First-principles data

ordered Hg0.5Cd0.5O (R-3m) | r2SCAN+rVV10 | density ρ: 8.88 g cm⁻³ | energy relative to the most stable decomposition products: 9 meV per atom | cohesive energy of the solid: 2.83 eV/atom
Ni2GaAs (Pmn21) | r2SCAN+rVV10 | density ρ: 8.22 g cm⁻³ | cohesive energy of the solid: 4.32 eV/atom | DOS at the Fermi level: 0.312 per eV per atom
Lu3GaO6 (Ia-3) | r2SCAN+U | density ρ: 8.91 g cm⁻³
MgSnSe (Cmcm) | r2SCAN+rVV10 | density ρ: 5.25 g cm⁻³ | energy relative to the most stable decomposition products: 84 meV per atom | cohesive energy of the solid: 3.56 eV/atom | DOS at the Fermi level: 0.14 per eV per atom
Bh-ordered CoPt | DFT-r2SCAN | density ρ: 15.78 g cm⁻³ | energy relative to the most stable decomposition products: 92 meV per atom | cohesive energy of the solid: 5.25 eV/atom | DOS at the Fermi level: 0.85 per eV per atom [experiment: CoPt (P4/mmm): density 15.5 g/cm³ (equiatomic permanent-magnet alloy)]
Sc2GaTiO5 (Cm) | r2SCAN+U | density ρ: 3.98 g cm⁻³ | energy relative to the most stable decomposition products: 50 meV per atom | DOS at the Fermi level: 0.04 per eV per atom
Y2Mn2O5 (Pnnm) | r2SCAN+U | density ρ: 4.95 g cm⁻³ | energy relative to the most stable decomposition products: 32 meV per atom
Ba3Mn4Hg2As4 (C2/m) | DFT-r2SCAN | density ρ: 6.75 g cm⁻³ | energy relative to the most stable decomposition products: 25 meV per atom | cohesive energy of the solid: 3.29 eV/atom | DOS at the Fermi level: 0.29 per eV per atom